With r2SCAN+rVV10, we obtain for pyrite-type CdSe2(210) surface a surface energy per unit area of 0.51 J/m².
With HSE, we obtain for monoclinic strontium monofluorophosphate (SrPO3F) in P2_1/c, no. 14 a calculated minimum direct energy gap of 7.45 eV, a ρ of 3.68 g/cm³ and an energy relative to competing phases of 9 meV per atom.